First-principles data

Crystal & Symmetry & Functional & Real part of the relative permittivity at 633 nm & Im(ε) at 633 nm \\
\hline
TiRhPdCu & F-43m, No. 216 & r2SCAN & 7.9 & 18 \\
Mo12AlGe3 & Pmmm, No. 47 & r2SCAN & 6.1 & 33 \\
Nd3Ni6Si2 & Im-3m, No. 229 & r2SCAN & -14 & 27 \\
Ca5ScAu6 & Cmmm & r2SCAN & -5.0 & 4.6 \\
Ag2In2Ga & C2/m, No. 12 & r2SCAN & -26 & 21 \\
Fe5Al4 & I4/mmm, No. 139 & r2SCAN & -2.1 & 16 \\
SrYNi2In4 & Amm2, No. 38 & r2SCAN & -1.7 & 19 \\
SrMg2Au4Zn & R-3m, No. 166 & r2SCAN & -10 & 25 \\
TaNi3 & Pmmn, No. 59 & r2SCAN & 11 & 27 \\
EuTe & Pm-3m, No. 221 & r²SCAN+rVV10 & 9.4 & 3.1 \\
Zr6CuAu & Pm-3, No. 200 & r2SCAN & -12 & 25 \\
BaCuP & Cmcm, No. 63 & r²SCAN+rVV10 & 5.3 & 7.5 \\